First-principles data

Formula  Space group  Case  Theory  Result  experiment
ZnAl2S4  I-4  -  HSE06  calculated band gap 4.27 eV  ZnAl2S4 (spinel, Fd-3m): band gap = 3.42 eV
Pd$_{3}$Zn  No. 139  (001) slab  r2SCAN  surface energy 1.63 J/m2  -
B2 PdCu  Pm-3m  -  r2SCAN  net magnetic moment 0.00 μB/atom  -
AgBa3N  No. 194  -  r2SCAN  density 5.10 g/cm³; energy above competing phases 57 meV/atom; cohesive energy 3.16 eV/atom; states at Fermi level 0.70 per eV per atom  -
La$_{2}$SnAs  No. 166  -  r2SCAN  surface energy of the lowest termination of the easiest face 0.50 J/m²; work function of the lowest termination of the easiest face 2.33 eV  -
TaTeS  P-3m1  -  r²SCAN+D4  density 7.93 g/cm³; energy above competing phases 106 meV/atom; states at Fermi level 0.71 per eV per atom  -
GeAsSe  No. 52  (001) slab  r²SCAN+rVV10  ionization energy 5.91 eV  -
CrNb$_{8}$Mo$_{3}$O$_{32}$  No. 1  -  r2SCAN  bulk modulus 133 GPa  -